Calculated properties

Q: What does r²SCAN+rVV10 give for Y2IrSi2 [P4/mbm]?
A: The D(E) averaged from about 0.2 eV below to about 0.2 eV above EF is 0.468 states/eV per atom.

Task: estimate the LDA result for Si7C [Cm].
Answer: D(E) averaged from about 0.2 eV below to about 0.2 eV above EF 0.089 states/eV per atom

Task: estimate the r2SCAN result for CdPd₇ [Fm3̄m, #225] (-1.2% uniaxial strain along [110]).
Answer: D(E) averaged from about 0.2 eV below to about 0.2 eV above EF 1.350 states/eV per atom, strain-induced change in total energy 0.983 meV per atom and uniaxial stress σ (positive in tension) -1.803 GPa

Q: What does MS2 give for CuGa₂Sc [R3̄m, #166]?
A: The D(E) averaged from about 0.2 eV below to about 0.2 eV above EF is 0.382 states/eV per atom and the average Fermi velocity is 6.590 10⁵ m/s.

Q: What does AM05 give for AlNi₂Pt [I4̄m2, #119]?
A: The D(E) averaged from about 0.2 eV below to about 0.2 eV above EF is 1.214 states/eV per atom, the average Fermi velocity is 2.127 10⁵ m/s, the spin polarisation in the vicinity of the Fermi level is -16.07 % and the largest atomic spin magnetic moment is 0.114 μ_B.

Q: What does PBEsol give for ZrPtPd2 [P4/mmm]?
A: The D(E) averaged from about 0.2 eV below to about 0.2 eV above EF is 0.246 states/eV per atom, the average Fermi velocity is 3.159 10⁵ m/s, the Hill-averaged shear modulus GH is 97.75 GPa, the Young's modulus E in the Hill approximation is 254.6 GPa, the C11 is 312.8 GPa and the C12 is 177.5 GPa.

Q: What does GAM give for Pt₂Ru [I4/mmm, #139]?
A: The D(E) averaged from about 0.2 eV below to about 0.2 eV above EF is 1.226 states/eV per atom and the average Fermi velocity is 2.967 10⁵ m/s.

Task: estimate the r2SCAN result for Ti2Zn2C [R-3m].
Answer: D(E) averaged from about 0.2 eV below to about 0.2 eV above EF 0.373 states/eV per atom, intraband plasma frequency ωp (isotropic average) 3.276 eV, in-plane Drude plasma frequency 3.626 eV, c-axis unscreened plasma energy 2.430 eV, bulk resistivity × MFP, directional mean 18.94 10⁻¹⁶ Ω m² and in-plane ρ0 × λ (⊥ c) 16.02 10⁻¹⁶ Ω m²

Q: What does optB86b-vdW give for InP [I4/m]?
A: The D(E) averaged from about 0.2 eV below to about 0.2 eV above EF is 0.406 states/eV per atom.

Task: estimate the r2SCAN result for NiRuTaZn [Pmmm, #47].
Answer: D(E) averaged from about 0.2 eV below to about 0.2 eV above EF 0.600 states/eV per atom, average Fermi velocity 3.266 10⁵ m/s, intraband plasma frequency ωp (isotropic average) 3.934 eV and bulk resistivity × MFP, directional mean 13.01 10⁻¹⁶ Ω m²

Q: What does rVV10 give for HfTiSe2Te2 [P3m1]?
A: The D(E) averaged from about 0.2 eV below to about 0.2 eV above EF is 0.358 states/eV per atom, the Hill-averaged shear modulus GH is 19.04 GPa, the Young's modulus E in the Hill approximation is 47.65 GPa, the C11 is 84.60 GPa, the C12 is 20.66 GPa and the C13 is 14.19 GPa.

Q: What does r2SCAN give for BaCaCu₂P₂ [P3̄m1, #164]?
A: The D(E) averaged from about 0.2 eV below to about 0.2 eV above EF is 0.150 states/eV per atom.

Task: estimate the HSE06 result for Mo₂SSe₂Te [P3m1, #156].
Answer: D(E) averaged from about 0.2 eV below to about 0.2 eV above EF 0.258 states/eV per atom

Q: What does r2SCAN give for Au₅Pt [C2/m, #12] (at 8 GPa)?
A: The D(E) averaged from about 0.2 eV below to about 0.2 eV above EF is 0.324 states/eV per atom.

Q: What does HISS give for HfNSTi [P3̄m1, #164]?
A: The D(E) averaged from about 0.2 eV below to about 0.2 eV above EF is 0.325 states/eV per atom.

Task: estimate the PBEsol result for AlGaIn₂Sb₄ [P3m1, #156].
Answer: D(E) averaged from about 0.2 eV below to about 0.2 eV above EF 0.033 states/eV per atom, Hill-averaged shear modulus GH 23.79 GPa, Young's modulus E in the Hill approximation 61.04 GPa, C11 80.43 GPa, C12 33.21 GPa and C13 24.23 GPa

Q: What does r²SCAN+rVV10 give for WNi6Zn [P4/mmm] (+2% biaxial strain in the (001) plane)?
A: The D(E) averaged from about 0.2 eV below to about 0.2 eV above EF is 0.283 states/eV per atom, the strain-induced change in total energy is 7.990 meV per atom and the mean biaxial stress (tension positive) is 5.383 GPa.

Q: What does vdW-DF2 give for GaHfIrMg [F4̄3m, #216]?
A: The D(E) averaged from about 0.2 eV below to about 0.2 eV above EF is 0.502 states/eV per atom and the average Fermi velocity is 4.998 10⁵ m/s.

Q: What does GFN1-xTB (tight binding) give for MoNbS₃Se [P3m1, #156] (+0.75% uniaxial strain along [11-20]) (remark: doubtful: it relaxed to a cell whose proportions differ from the given one's by over 8%)?
A: The D(E) averaged from about 0.2 eV below to about 0.2 eV above EF is 0.792 states/eV per atom, the strain-induced change in total energy is 0.392 meV per atom and the uniaxial stress σ (positive in tension) is 0.851 GPa.

Q: What does PBEsol give for AlAu₂ [I4/mcm, #140] (remark: doubtful)?
A: The D(E) averaged from about 0.2 eV below to about 0.2 eV above EF is 0.213 states/eV per atom.

Q: What does PBEsol give for TiNb2RuN2 [Imm2] (on the lattice of TiMo2RuN2)?
A: The D(E) averaged from about 0.2 eV below to about 0.2 eV above EF is 0.445 states/eV per atom, the intraband plasma frequency ωp (isotropic average) is 2.755 eV and the bulk resistivity × MFP, directional mean is 18.82 10⁻¹⁶ Ω m².

Q: What does HSE06 give for Al₃HfNiRh₂Ti₂ [Amm2, #38]?
A: The D(E) averaged from about 0.2 eV below to about 0.2 eV above EF is 0.128 states/eV per atom.

Task: estimate the LDA result for AlCu₂Ni [Pmm2, #25] (on the lattice of IrNiCu2).
Answer: D(E) averaged from about 0.2 eV below to about 0.2 eV above EF 0.415 states/eV per atom and average Fermi velocity 5.788 10⁵ m/s

Q: What does PBEsol give for YTiRuAg [P4mm]?
A: The D(E) averaged from about 0.2 eV below to about 0.2 eV above EF is 0.903 states/eV per atom, the average Fermi velocity is 3.018 10⁵ m/s, the Hill-averaged shear modulus GH is 42.67 GPa, the Young's modulus E in the Hill approximation is 114.5 GPa, the C11 is 198.2 GPa and the C12 is 75.08 GPa.

Q: What does WC give for AgAuIn₃Sn [Pmm2, #25] (at 4.5 GPa)?
A: The D(E) averaged from about 0.2 eV below to about 0.2 eV above EF is 0.358 states/eV per atom.

Q: What does HSE06 give for WInO4 [Cmmm] (remark: doubtful: the k-mesh, or the interpolation on it, may be too coarse)?
A: The D(E) averaged from about 0.2 eV below to about 0.2 eV above EF is 0.096 states/eV per atom.

Q: What does PBEsol give for As₂Bi₂GaIn₃ [Pmm2, #25] (on the lattice of In3GaAs2Sb2)?
A: The D(E) averaged from about 0.2 eV below to about 0.2 eV above EF is 0.055 states/eV per atom.

Task: estimate the SG4 result for BIn₃PSb₃ [R3m, #160].
Answer: D(E) averaged from about 0.2 eV below to about 0.2 eV above EF 0.121 states/eV per atom

Task: estimate the r2SCAN result for AlTi₃Zn₂ [P4/mmm, #123].
Answer: D(E) averaged from about 0.2 eV below to about 0.2 eV above EF 0.918 states/eV per atom

Task: estimate the PBEsol result for WNb [Fd-3m].
Answer: D(E) averaged from about 0.2 eV below to about 0.2 eV above EF 0.656 states/eV per atom, average Fermi velocity 7.205 10⁵ m/s, intraband plasma frequency ωp (isotropic average) 8.156 eV and bulk resistivity × MFP, directional mean 6.678 10⁻¹⁶ Ω m²

Q: What does r²SCAN+rVV10 give for PbSc₃ [P6₃/mmc, #194]?
A: The D(E) averaged from about 0.2 eV below to about 0.2 eV above EF is 1.783 states/eV per atom.

Q: What does r²SCAN+rVV10 give for Ca₃GaO [Pm3̄m, #221]?
A: The D(E) averaged from about 0.2 eV below to about 0.2 eV above EF is 0.673 states/eV per atom.